Simulation summary

Within r²SCAN, cubic Ba2BiGaO6 [Fm-3m, no. 225] is found to have a shear modulus of 81 GPa and a Young's modulus of 203 GPa. hexagonal FeRhO3 [P6_3/mmc, no. 194] was studied in r²SCANh, where its calculated least direct gap equals 1.75 eV, its density equals 6.45 g/cm³ and its energy above competing phases equals 33 meV/atom.